| Formula | Symmetry | Case | Theory | Remark | Result |
|---|---|---|---|---|---|
| PdSrTe | F4̄3m | constrained to the CaPdTe lattice | r2SCAN meta-GGA | - | calculated smallest direct gap 0.974 eV |
| Ga₄V₃Ta | Cm | - | r2SCAN meta-GGA | - | density of states within about 0.4 eV of the Fermi level 0.510 states/eV per atom |
| KSbTe₂ | P4mm | - | HSE06 hybrid DFT | doubtful: two programs disagree under PBEsol | lattice constant c 7.987 Å |
| RuNbTa₂ | P4/mmm | under biaxial strain of -0.75% in the (100) plane | PET-OMAD-S (machine-learned potential) | - | volume 16.3 Å³/atom |
| ZnCdMgSe₃ | R3m | - | HSEsol | - | elastic constant C13 39.37 GPa; elastic constant C33 98.71 GPa; elastic constant C44 15.88 GPa; Poisson's ratio (Hill average) 0.349; longitudinal speed of sound in a polycrystal 4.135 km/s; transverse speed of sound in a polycrystal 1.992 km/s |
| Si₃Ge | Fm3̄m | - | HSE06 hybrid DFT | - | calculated band gap 0.00 eV |
| Cu₂BeMgF₈ | P1̄ | - | HSE06 hybrid DFT | - | formation energy -2.59 eV/atom |
| Co₂MnMg | P4/mmm | under biaxial strain of -0.75% in the (001) plane | DFT (PBEsol) | - | calculated band gap 0.00 eV |
| CaMg3As2N6 | P1 | - | r2SCAN+D4 | - | electron effective mass 0.30 m_e |
| HfZrGeS₆ | P3m1 | - | TPSS | doubtful: it includes the strain energy of another functional's geometry | formation energy -1.12 eV/atom |
| AlPtF₆ | C2/m | - | rVV10 | without LO-TO splitting | highest zone-center phonon 633 cm-1 |
| HfThI8 | I-4m2 | - | r2SCAN meta-GGA | - | electron effective mass 0.97 m_e |
| Hg3NBr3 | Pm | - | DFT (PBEsol) | - | hole mass (harmonic mean over directions) 0.990 m_e; shear modulus (Hill average) 6.34 GPa; Young's modulus (Hill average) 17.74 GPa; Poisson's ratio (Hill average) 0.399; longitudinal speed of sound in a polycrystal 2.212 km/s |
| Zn₂Zr₇HfMg₂ | I4mm | uniaxially strained by +2% along [001] | MACE-MPA-0 (machine-learned potential) | without LO-TO splitting | highest zone-center phonon 228 cm-1 |
| PtHf | P2₁/m | - | vdW-DF2 | - | density of states within about 0.2 eV of the Fermi level 0.503 states/eV per atom; mean Fermi velocity 4.099 10⁵ m/s |
| GaRuMg | Pmmm | under biaxial strain of +0.8% in the (100) plane | SG4 | - | volume 18.1 Å³/atom |